Formula & Symmetry & Functional & Bulk modulus [GPa] \\
\hline
Al$_5$Pd$_2$Ba & Immm & r²SCAN & 73 \\
PtNa$_2$Te$_2$ & Cmc2$_1$ & r2SCAN+rVV10 & 31 \\